DFT results

- Ca2Y3Pt2 [C2/m, No. 12]: r2SCAN (remark: metallic, and in good metals electrons carry most of the heat) bulk over shear modulus 1.85, longitudinal sound speed 3.62 km/s, transverse sound speed 2.03 km/s, mean sound speed 2.26 km/s, Debye temperature 221 K, minimum lattice thermal conductivity 0.46 W/(m K)
- PdVF6 [P-1]: r2SCAN+U mean Bader charge (Pd) 1.42 e, mean Bader charge (V) 2.45 e, mean Bader charge (F) -0.64 e